Q: What does rev-vdW-DF2 give for PNO$_{2}$Br$_{6}$ (space group C2/m, no. 12) (remark: doubtful: the gap is so narrow that the bands may be inverted)?
A: The harmonic mean of the directional hole effective masses is 1.759 m₀.